cubic Al3 Pt3 Sn4 in Im-3m by DFT (PBE) => enthalpy of formation -0.39 eV atom⁻¹
LaReRh2Si2 in Cmmm by r2SCAN meta-GGA (remark: the magnetic order is undecided) => maximum local magnetic moment 0.11 μ_B, spontaneous magnetization 0.02 T, Fermi-level spin polarization magnitude 20 %, energy advantage of parallel spin alignment over the best alternative arrangement 2 meV per magnetic atom
Hf2OsB2 in P4/mbm by r2SCAN meta-GGA => cell volume per atom 12.8 Å³/atom
tetragonal F5 Mn2 in P4/n by r2SCAN+U => magnetic moment 0.00 μB/atom